Simulation summary

r2SCAN meta-GGA run on Nb2Co2Ni (space group Immm) finished: plasma energy ħω_p = 3.16 eV, vF,rms = 2.67 ×10⁵ m/s, product of resistivity and mean free path = 14.5 ×10⁻¹⁶ Ω m², lowest plasma frequency ωp = 2.73 eV, plasma frequency along the direction where it is highest = 3.76 eV, ρλ product along the best axis = 10.7 ×10⁻¹⁶ Ω m²
r²SCAN+U run on Cs2Pu2F7 (space group Cmmm) finished: plasma energy ħω_p = 0.60 eV, vF,rms = 0.72 ×10⁵ m/s, product of resistivity and mean free path = 161 ×10⁻¹⁶ Ω m², lowest plasma frequency ωp = 0.53 eV, plasma frequency along the direction where it is highest = 0.67 eV, ρλ product along the best axis = 124 ×10⁻¹⁶ Ω m²